Computed values

crystal; space group; case; functional; result; observed
MnLaO3; Pm-3m, No. 221; -; LDA; "density of states within about 0.2 eV of the Fermi level 0.244 states/eV per atom; spin polarisation near the Fermi level -26.85 %; largest spin moment on one atom 2.843 μB"; MnLaO3 (Pnma): ordered moment = 3.7 μB (for Mn)
SiTeO4; Cmmm; -; PET-OMat-S (machine-learned potential); lowest optical phonon at the zone centre (negative if imaginary) -100.1 cm⁻¹; -
Ga2TeS; Ima2; +1.5% biaxial strain in the (001) plane; PET-OMat-S (machine-learned potential); volume 26.5 Å³ per atom; -
Ti2SrBaO6; P4/mmm, No. 123; -1% axial strain in the [110] direction; GGA-PBE; "energy relative to the unstrained cell 1.049 meV/atom; uniaxial stress, positive in tension -2.480 GPa"; -
NbTa2SbO10; Pm, No. 6; +1% axial strain in the [100] direction; PET-OMAD-S (machine-learned potential); volume 13.9 Å³ per atom; -
NbTa2VS8; Pmmm, No. 47; (001) plane strained biaxially by -1%; GGA-PBEsol; "longest distance from S to its first shell of neighbours 2.484 Å; strain normal to the (001) plane 0.271 %"; -
GaSb3Se4Te2; R3m, No. 160; fixed ScSb3Se4Te2 cell; PBE+D3(BJ); computed band gap 0.00 eV; -
SnCdO3; R32, No. 155; +3% equibiaxial strain in (11-20), other strain components zero; GGA-PBE; mean in-plane stress, positive in tension 7.612 GPa; -
In2Ga3YN6; P3m1; -; PET-OMAD-S (machine-learned potential); formation energy -0.46 eV per atom; -
WVO5; I4mm, No. 107; -; GGA-PBEsol; volume 16.5 Å³ per atom; -
Co4Mn2GeSb; R-3m, No. 166; (0001) plane strained biaxially by -1%; GGA-PBEsol; computed band gap 0.00 eV; -
Ta2HfCN2; P-3m1, No. 164; -; GGA-PBEsol; formation energy -1.27 eV per atom; -